First-principles data

Task: estimate the r2SCAN meta-GGA result for the (01-12) surface of ScGa3Al2 [P-3m1].
Answer: work function 4.0 eV

Task: estimate the r2SCAN meta-GGA result for the (170) surface of Y2Zn3 [Cmcm].
Answer: work function 3.6 eV

Task: estimate the r2SCAN+rVV10 result for the (100) surface of CsRbPdGe2 [P4_2/mcm].
Answer: work function 2.0 eV

Task: estimate the r2SCAN meta-GGA result for the (101) surface of Fe5Ga2Si [I4/mmm].
Answer: work function 4.4 eV

Q: What does r2SCAN meta-GGA give for the (103) surface of Zr2Sn [Pnma]?
A: The work function is 3.7 eV.

Q: What does r2SCAN meta-GGA give for the (111) surface of VNiPt [Cmcm]?
A: The work function is 4.5 eV.

Task: estimate the r2SCAN meta-GGA result for the (210) surface of ZrNbN2 [P4/nmm].
Answer: work function 2.7 eV

Task: estimate the r2SCAN meta-GGA result for the (120) surface of Ti2O [Pnnm].
Answer: work function 3.8 eV